Within DFT (PBEsol), Sr5Te2S2Se (C2/m) is found to have an incompressibility of 43 GPa.